Simulation summary

When GeSi5N8 (R-3m) is calculated with GFN1-xTB (tight binding), the theoretical widest band gap in the vicinity of the Fermi level is 2.122 eV and the theoretical occupied-unoccupied gap is 2.122 eV.
We ran GGA-PBE on a neutral Se vacancy in wurtzite ZnSe (P63mc) (under +2% of biaxial strain in the (0001) plane, 36-atom cell) and found that its theoretical widest band gap in the vicinity of the Fermi level is 1.252 eV and its theoretical occupied-unoccupied gap is 1.252 eV. Experimentally, undoped ZnSe (wurtzite, P63mc) has a band gap of 2.8 eV.
We ran GGA-PBE on a Ga atom occupying a Si lattice site (GaSi) in Mg2SnSiN4 (C2) (sublattice concentration 1/4) and found that its theoretical widest band gap in the vicinity of the Fermi level is 2.056 eV and its theoretical occupied-unoccupied gap is 0.000 eV.
When K2CaC2O6 (C2/m) is calculated with HSE06@PBE, the theoretical widest band gap in the vicinity of the Fermi level is 6.540 eV and the theoretical occupied-unoccupied gap is 6.540 eV.
We ran HSE on a Zn atom occupying an In lattice site (ZnIn) in Sc2InN3 (P-3m1) (+3% biaxial strain in the (0001) plane (cubic {111}), 1 in 4 substituted) and found that its theoretical widest band gap in the vicinity of the Fermi level is 2.145 eV and its theoretical occupied-unoccupied gap is 0.000 eV.
When NaZnAs (P4/nmm) (at a (001) biaxial strain of +2.25%) is calculated with PBE0, the theoretical widest band gap in the vicinity of the Fermi level is 1.883 eV and the theoretical occupied-unoccupied gap is 1.883 eV.
We ran r²SCAN on a neutral missing Sr atom (VSr) (site 2 of 2) in Sr3ZrTi2O9 (P-3m1) (cell size N_atoms = 30) and found that its theoretical widest band gap in the vicinity of the Fermi level is 2.788 eV and its theoretical occupied-unoccupied gap is 0.000 eV.
When a Cl atom occupying a Se lattice site (ClSe) in SnGe2SeTe2 (P3m1) (sublattice concentration 1/4) is calculated with r²SCAN+rVV10, the theoretical widest band gap in the vicinity of the Fermi level is 0.635 eV and the theoretical occupied-unoccupied gap is 0.000 eV.